DFT results

Within DFT (r2SCAN), HfPt6Al (space group Amm2) is found to have a density of 18.52 g/cm³, a mean distance to the nearest neighbour of 2.762 Å, a lattice constant a of 7.889 Å, a lattice constant b of 5.596 Å, a lattice constant c of 16.77 Å and a mean distance from the Pt site to its 12 nearest neighbours of 2.794 Å.
Within DFT (r2SCAN), O6 Sr2 Ti1 Zr1 (space group #14) is found to have a density of 5.259 g/cm³, a mean distance to the nearest neighbour of 2.100 Å, a lattice constant a of 5.692 Å, a lattice constant b of 5.679 Å, a lattice constant c of 9.824 Å and a β of the conventional cell of 125.3 °.
Within DFT (r2SCAN), KWOsO6 (space group P312) is found to have a density of 6.046 g/cm³, a mean distance to the nearest neighbour of 2.028 Å, a lattice constant a of 5.242 Å and a lattice constant c of 5.877 Å.
Ca1 Cu4 In1 (space group #216) ((110) biaxial strain, ε = +3%) was studied in DFT (r2SCAN), where its density equals 7.027 g/cm³, its mean distance to the nearest neighbour equals 2.664 Å, its shortest distance from In to its first shell of neighbours equals 2.928 Å, its longest distance from In to its first shell of neighbours equals 3.178 Å and its strain normal to the (110) plane equals -2.222 %.
Ag3 P1 Se4 (space group #215) was studied in DFT (r2SCAN), where its density equals 5.521 g/cm³, its mean distance to the nearest neighbour equals 2.396 Å, its lattice constant a equals 5.864 Å and its mean distance from the Se site to its first shell of neighbours equals 2.243 Å.
Within DFT (PBEsol), Ga1 In1 Lu2 (space group #123) is found to have a density of 10.05 g/cm³, a mean distance to the nearest neighbour of 3.038 Å, a lattice constant a of 3.328 Å, a lattice constant c of 7.974 Å and a mean distance from the Lu site to its 14 nearest neighbours of 3.284 Å.
Within DFT (PBEsol), Ba1 In1 P1 (space group #194) is found to have a density of 5.494 g/cm³, a mean distance to the nearest neighbour of 2.949 Å, a lattice constant a of 4.600 Å, a lattice constant c of 9.340 Å and a mean distance from the In site to its 3 nearest neighbours of 2.656 Å.
Within DFT (r2SCAN), C1 Ge2 Pb3 (space group #115) is found to have a density of 7.920 g/cm³, a mean distance to the nearest neighbour of 2.559 Å, a lattice constant a of 4.223 Å, a lattice constant c of 18.32 Å and a mean distance from the Pb site to its first shell of neighbours of 2.565 Å.